TaScGe₄ (F222), uniaxial [100] strain of +0.8% / vdW-DF-cx / density of electronic states g(E) within roughly 0.2 eV on either side of the Fermi level: 0.349 states/eV per atom
MoW₂Nb (P2/m), +2% equibiaxial strain in (001) / TPSS / density of electronic states g(E) within roughly 0.2 eV on either side of the Fermi level: 0.426 states/eV per atom / average electron speed at the Fermi level: 7.471 10⁵ m/s